Simulation summary

formula	system	method	remark	result
CH3CCC(CH3)O on CsCl-type RuSi(110) terminated by both Ru and Si	-	RPBE//rev-vdW-DF2	the same calculation in rev-vdW-DF2 missed its lab check on binding energies	ΔG of adsorption at 200 °C and a pressure of 10 Pa, harmonic adsorbate model 0.50 eV; ΔG of adsorption at 300 °C and a pressure of 10 Pa, harmonic adsorbate model 0.83 eV; ΔG of adsorption at 400 °C and a pressure of 10 Pa, harmonic adsorbate model 1.15 eV
reaction 1/2 [RhCl(CO)2]2(g) + 1/10 Si2H6(g) → Rh(s) + 1/5 SiCl2(g) + 2 CO(g) + 3/5 HCl(g)	-	CCSD(T) with measured sublimation enthalpies	-	ΔH_rxn(298 K) 0.85 eV
Si4O5N2/Si(001)	Si atom (bonded to 2 Si at 2.30 to 2.33 Å with an angle of 94°; 2.5 Å from the defect's centre; 1.2 Å into the Si from the interface) at an N vacancy (charge +1; 1.0 Å into the amorphous Si4O5N2 from the interface) in a stack	hybrid DFT (HSE06)	one small model of the interface; atoms move off their sites	ground-state intrinsic atomic orbital charge q_IAO of Si 0.11 e
reaction Ti(N(CH3)2)3* → Ti(N(CH3)2)2* + N(CH3)2* on Si-terminated TiSi(210) (axes b < c < a)	-	RPBE//rev-vdW-DF2	this method puts whole depositions too far uphill	reaction energy with each species adsorbed separately 0.48 eV